First-principles data

DFT (r2SCAN) predicts that CsRb₂NpF₆ (C2/m, #12) has an electron effective mass m* of 0.54 m_e.

r2SCAN+rVV10 predicts that Sc(SeH)Se (Pmn21) has an electron effective mass m* of 1.10 m_e.

r2SCAN+U gives Na3Mo(PO4)2 (P-3m1) an electron effective mass m* of 2.90 m_e.

r2SCAN+U+rVV10 predicts that chromous iodide (C2/m, #12) has an electron effective mass m* of 1.80 m_e.

DFT (r2SCAN) gives NaSb₃O₄Br₂ (Amm2, #38) an electron effective mass m* of 0.60 m_e.

DFT (r2SCAN) gives Rb₂NaRhH₆ (P3̄m1, #164) an electron effective mass m* of 1.00 m_e.

r2SCAN+rVV10 predicts that Ba6RhAs2Br3 (C2/m) has an electron effective mass m* of 2.10 m_e.

r2SCAN+rVV10 predicts that C₁₆H₈Cl₂Cu₂N₄O₂ (P1̄, #2) has an electron effective mass m* of 8.60 m_e.